First-principles data

MACE-MPA-0 (machine-learned potential) gives tetragonal Co4Pt5Cu (P4/mmm) an atomic volume of 14 Å³ per atom.
PBEsol gives tetragonal CdMnSi (P4/nmm) (cell parameters taken from MgMnSi) a bulk elastic modulus of 123 GPa.
PBEsol+DMFT gives CrCoCuCd (P4/nmm) a largest paramagnetic-state d-shell local moment at long times of 3.330 Bohr magnetons and a largest instantaneous d-shell moment m_inst of 3.628 Bohr magnetons.
PBEsol predicts that SnCu2SbBi2 (Cm) has a N(E) within ~0.2 eV of EF of 0.335 states/eV per atom.
GW (G0W0@PBEsol) predicts that ScPt2Al (Fm-3m) has a calculated E_gap of 0.0 eV.
PET-OMat-S (machine-learned potential) predicts that orthorhombic NbAu5 (Cmmm) (biaxial ε∥ = +1%, (001) plane) has an atomic volume of 18 Å³ per atom.
mBEEF predicts that TiTaCr2N4 (Pmm2) (at 4.5 GPa) (remark: doubtful) has a R at 589 nm of 41.72 %, a n at 589 nm of 1.993, an imaginary part of the refractive index at 589 nm of 2.173, a n at 193 nm of 2.357 and an imaginary part of the refractive index at 193 nm of 1.646.
r²SCAN+rVV10 gives rhombohedral As2Sb2Te3 (R-3m) a ρ of 6.435 g cm⁻³, a ⟨dNN⟩ of 2.909 Å, an a of 4.141 Å, a length of lattice vector c of 40.46 Å and an average As-site bond length (3 nearest neighbors) of 2.660 Å.
PBEsol predicts that monoclinic PbHgTe2 (C2/m) (biaxial ε∥ = -2.4%, (010) plane) has a N(E) within ~0.4 eV of EF of 0.329 states/eV per atom, an E(ε) − E(0) of 6.913 meV atom⁻¹ and an average in-plane stress (σxx + σyy)/2 (tensile > 0) of -1.505 GPa.
rVV10 predicts that monoclinic C16H6S6 (C2/c) (at p = 6 GPa) has a calculated minimum direct energy gap of 1.352 eV.
PBEsol gives rhombohedral YInF6 (R-3) a ΔHf of -3.3 eV/atom.
PET-MAD-S 1.6+D3(BJ) (machine-learned potential) gives N (R-3c) an atomic volume of 21 Å³ per atom.